Crystal & System & Theory & Remark & ²H quadrupole coupling constant C_Q [MHz] & Asymmetry η$_Q$ of the quadrupole coupling tensor \\
\hline
amorphous InGaZnO$_4$ & H atom (of a hydroxyl; nearest O at 0.988 and 1.82 Å; its O has Ga at 1.98 Å (which has 5 O), In at 2.14 Å (6 O)) at interstitial H (charge -1; as a hydroxyl; nearest metals Ga at 2.5 Å, In at 2.6 Å, Zn at 2.8 Å, Zn at 2.9 Å and In at 3.1 Å) & HSE06 on r2SCAN geometries & such values missed their lab check, which had only other elements; a learned potential made the glass; it may ionize in a larger cell; metals trap two of the electrons, and in HSE06 such forms are almost never as stable as charge +1 & 0.225 & 0.08 \\
amorphous In-Ga-Zn oxide (In:Ga:Zn = 4:2:3) & H atom (neighbours Ga at 1.81 Å (which has 4 O), In at 1.84 Å (4 O); nearest O at 2.31 and 2.39 Å) at interstitial H (charge -1; as H on metal; nearest metals Ga at 1.8 Å, In at 1.8 Å, Zn at 2.5 Å, In at 2.8 Å and Ga at 2.8 Å) & r2SCAN & such values missed their lab check, which had only other elements; a learned potential made the glass; usually not the lowest form at this charge & 0.064 & 0.13 \\
amorphous Ga-Zn oxide (Ga:Zn = 1:2) & H atom (of a hydroxyl; nearest O at 1.003 and 1.70 Å; its O has Ga at 1.88 Å (which has 4 O), Zn at 1.98 Å (4 O), Zn at 2.24 Å (5 O)) at interstitial H (charge +1; as a hydroxyl; nearest metals Ga at 2.4 Å, Zn at 2.5 Å, Zn at 2.5 Å, Zn at 2.6 Å and Zn at 2.8 Å) & r2SCAN & such values missed their lab check, which had only other elements; a learned potential made the glass; includes a lasting rearrangement of the glass & 0.187 & 0.07 \\
amorphous In-Ga-Zn oxide (In:Ga:Zn = 1:1:2) & H atom (neighbours Ga at 1.72 Å (which has 4 O), In at 1.88 Å (5 O); nearest O at 2.46 and 2.47 Å) at interstitial H (charge -1; as H on metal; nearest metals Ga at 1.7 Å, In at 1.9 Å, Zn at 2.7 Å, In at 3.1 Å and Zn at 3.2 Å) & r2SCAN & such values missed their lab check, which had only other elements; a learned potential made the glass; usually not the lowest form at this charge & 0.077 & 0.14 \\